Calculated properties

Within vdW-DF, tetragonal BaMoO₄ ((001) in-plane biaxial strain of -1.5%) is found to have an energy relative to the unstrained cell of 2.249 meV/atom and a mean in-plane stress, positive in tension of -1.494 GPa.

Within LDA, monoclinic Li₂PbGeS₃Se (Cm) ((010) in-plane biaxial strain of +1%) is found to have an energy relative to the unstrained cell of 1.026 meV/atom and a mean in-plane stress, positive in tension of 0.792 GPa.

Within r2SCAN, monoclinic ordered Ga₀.₂₅Al₀.₇₅As₀.₅P₀.₂₅Sb₀.₂₅ (Pm) ((001) in-plane biaxial strain of +1%) is found to have an energy relative to the unstrained cell of 2.329 meV/atom and a mean in-plane stress, positive in tension of 1.542 GPa.

orthorhombic GeO₂ (Ima2) (+2% uniaxial deformation along [100], cell otherwise fixed) was studied in r2SCAN+SOC, where its energy relative to the unstrained cell equals 2.721 meV/atom and its uniaxial stress, positive in tension equals 2.294 GPa.

Within PET-OMat-S (machine-learned potential), tetragonal AgGaS₂ ((110) in-plane biaxial strain of -3%) is found to have an energy relative to the unstrained cell of 12.22 meV/atom and a mean in-plane stress, positive in tension of -3.001 GPa.

Within SOGGA, monoclinic ordered Ta₀.₅Nb₀.₅As₀.₅P₀.₅ (Pc) ((010) in-plane biaxial strain of +1%) is found to have an energy relative to the unstrained cell of 4.331 meV/atom and a mean in-plane stress, positive in tension of 4.428 GPa.

trigonal ordered Ga₀.₅Al₀.₅Se₀.₅S₀.₅ (P3m1) ((0001) in-plane biaxial strain of -1%) was studied in rev-vdW-DF2, where its energy relative to the unstrained cell equals 1.892 meV/atom and its mean in-plane stress, positive in tension equals -1.213 GPa.

Within GFN1-xTB (tight binding), NiSi2 (Fm-3m) (+2.25% shear strain between [110] and [001]) is found to have an energy relative to the unstrained cell of 0.640 meV/atom and a shear stress of 0.522 GPa.